{"compound": "Al5PAsSb3", "space_group": "R3m", "method": "SevenNet-0 (machine-learned potential)", "remark": "without LO-TO splitting", "top zone-centre optical mode [cm^-1]": 407}
{"compound": "C3BrN", "space_group": "P2_1/m", "method": "PET-MAD-S 1.6+D3(BJ) (machine-learned potential)", "remark": "without LO-TO splitting", "top zone-centre optical mode [cm^-1]": 2299}